Computed values

| Compound | Symmetry | System | measured | Functional | Remark | Result |
|---|---|---|---|---|---|---|
| SnNb7 | #139 | (110)-plane biaxial strain: +1.2% | - | DFT (PBEsol) | - | electronic DOS in a window of about ±0.2 eV centered on the Fermi energy 1.186 states/eV per atom; E_strained − E_unstrained 3.375 meV/atom; average in-plane normal stress (+ tensile, − compressive) 2.364 GPa |
| PuIr3B2 | P6/mmm | - | - | MS-PBEl | - | electronic DOS in a window of about ±0.2 eV centered on the Fermi energy 1.040 states/eV per atom; spin polarisation of the electronic states near the Fermi level 89.17 %; max. atomic spin moment m_s 5.207 Bohr magnetons |
| Ag3Co3W2 | #38 | at p = 7.5 GPa | - | DFT (PBEsol) | - | electronic DOS in a window of about ±0.2 eV centered on the Fermi energy 0.984 states/eV per atom |
| MnHf4 | #87 | at the lattice parameters of Ta4Mn | - | WC | - | electronic DOS in a window of about ±0.2 eV centered on the Fermi energy 0.920 states/eV per atom |
| GaNi7 | #139 | - | - | DFT (PBEsol) | - | electronic DOS in a window of about ±0.2 eV centered on the Fermi energy 1.311 states/eV per atom; spin polarisation of the electronic states near the Fermi level -69.47 %; shear modulus (VRH average) 95.91 GPa; Young's modulus (Voigt–Reuss–Hill average) 251.2 GPa; C11 297.6 GPa; C12 178.4 GPa |
| Pt2NbSSe5 | #156 | at p = 1 GPa | - | r2SCAN+D3(BJ) | - | electronic DOS in a window of about ±0.2 eV centered on the Fermi energy 0.286 states/eV per atom |
| Ag6Ni | #166 | - | - | OFR2 | - | electronic DOS in a window of about ±0.2 eV centered on the Fermi energy 0.377 states/eV per atom |
| Hf5Te4 | I4/m | +0.5% biaxial strain in the (001) plane | - | r2SCAN meta-GGA | - | electronic DOS in a window of about ±0.2 eV centered on the Fermi energy 0.530 states/eV per atom; E_strained − E_unstrained 0.467 meV/atom; average in-plane normal stress (+ tensile, − compressive) 0.492 GPa |
| SnZn3Se3Te | R3m | - | - | SOGGA | - | electronic DOS in a window of about ±0.2 eV centered on the Fermi energy 0.171 states/eV per atom |
| NbAlMo6 | P4/mmm | - | - | DFT (PBEsol) | - | electronic DOS in a window of about ±0.2 eV centered on the Fermi energy 0.851 states/eV per atom |
| BaTaO3 | Pm-3m | - | - | r2SCAN meta-GGA | - | electronic DOS in a window of about ±0.2 eV centered on the Fermi energy 0.236 states/eV per atom; shear modulus (VRH average) 101.7 GPa; Young's modulus (Voigt–Reuss–Hill average) 260.0 GPa; C11 377.0 GPa; C12 105.3 GPa; C44 83.62 GPa |
| RuFe2Sc3Si3 | #38 | - | - | DFT (PBEsol) | - | electronic DOS in a window of about ±0.2 eV centered on the Fermi energy 0.455 states/eV per atom; spin polarisation of the electronic states near the Fermi level 2.85 %; max. atomic spin moment m_s 0.436 Bohr magnetons |
| Cd3In4 | #166 | - | - | DFT (PBEsol) | doubtful: it relaxed to a cell whose proportions differ from the given one's by over 8% | electronic DOS in a window of about ±0.2 eV centered on the Fermi energy 0.409 states/eV per atom |
| NbSi3C2Ge2 | #115 | - | - | OFR2 | doubtful | electronic DOS in a window of about ±0.2 eV centered on the Fermi energy 0.357 states/eV per atom |
| B35 FeGe | - | under uniaxial strain of +1.5% in the [0001] direction | unstrained FeGe (hexagonal, P6/mmm): ordered moment 1.7 μB (for Fe, neutron diffraction) | r2SCAN meta-GGA | - | electronic DOS in a window of about ±0.2 eV centered on the Fermi energy 0.519 states/eV per atom; spin polarisation of the electronic states near the Fermi level 1.13 %; max. atomic spin moment m_s 2.394 Bohr magnetons; E_strained − E_unstrained 2.065 meV/atom; σ (uniaxial, tension positive) 3.147 GPa |
| AlHfGe | #63 | (001)-plane biaxial strain: +0.75% | - | DFT (PBEsol) | - | electronic DOS in a window of about ±0.2 eV centered on the Fermi energy 0.425 states/eV per atom; E_strained − E_unstrained 0.801 meV/atom; average in-plane normal stress (+ tensile, − compressive) 1.150 GPa |